Calculated properties

crystal	space group	functional	shifted branch-point energy relative to the conduction band minimum [eV]
BaS3Si	P21/c, #14	derived from HSE06 and from an estimate of the branch point (r2SCAN+rVV10)	-2.053
ordered PbTe0.5Se0.5	R-3m, #166	derived from HSE06 and from an estimate of the branch point (r2SCAN+rVV10)	-0.658
MgB2O4	C2/c	derived from HSE06 and from an estimate of the branch point (r2SCAN)	-3.848
Mg2Ge2AsP3	C2	derived from HSE06 and from an estimate of the branch point (r2SCAN)	-1.329
Ga6O14Sr5	P21/c, #14	derived from HSE06 and from an estimate of the branch point (r2SCAN)	-1.313
Pb2O3	P21/c	derived from HSE06 and from an estimate of the branch point (r2SCAN)	-0.343
Ruddlesden-Popper dibarium stannate	I4/mmm, #139	derived from HSE06 and from an estimate of the branch point (r2SCAN)	-1.304
ordered ZnTe0.125Se0.875	P-4m2, #115	derived from HSE06 and from an estimate of the branch point (r2SCAN)	-0.846